Within PBE0-D3(BJ)//ωB97X-D3(BJ), the fragmentation of an isolated Ge(OH)₄ molecule into Ge(OH)₃⁻ and OH upon electron attachment (remark: not checked against measurements) is found to have a thermochemical reaction threshold ΔE(0 K) of 1.92 eV.

Within CCSD(T)//PBE0-D3(BJ), the gas-phase reaction Bi(OMe)3 → BiH(OMe)2 + HCHO (remark: not checked against measurements) is found to have a single-step enthalpy barrier at 298 K of 176.1 kJ/mol.

Ni solute at the Σ9 (114)[11̄0] STGB in bcc Mo (dopant on Mo site, 2.37 dopant atoms/nm²) was studied in r²SCAN + Landauer transport (remark: this method missed its lab check on pure metals' clean boundaries), where its excess specific resistance relative to the clean boundary equals -0.009 fΩ m², its RA product equals 0.882 fΩ m², its 1 − T̄ (T̄ = mean electron transmission probability) equals 52.0 % and its Landauer conductance per unit area equals 0.5898 ×10¹⁵ S/m².

Within ωB97M-V//r²SCAN+rVV10, the reaction O-H* + O-Hf(OH)3* → (O)2Hf(OH)2* + H2O (condensation; following O-H* + HfCl4 → O-HfCl3* + HCl and then O-HfCl3* + H2O → O-HfCl2(OH)* + HCl and then O-HfCl2(OH)* + H2O → O-HfCl(OH)2* + HCl and then O-HfCl(OH)2* + H2O → O-Hf(OH)3* + HCl; the grafted Hf is bonded to two O and one OH of the surface) on hydroxylated monoclinic HfO2(-111), with 2.3 terminal OH and 2.3 bridging OH per nm² (1.31 nm² cell) (remark: not checked against measurements) is found to have an activation energy barrier (E_a) of 1.10 eV, a ΔE‡_rev (adsorbed products) of 0.21 eV and an overall energy barrier including desorption (largest rise from any state to a later one) of 2.12 eV.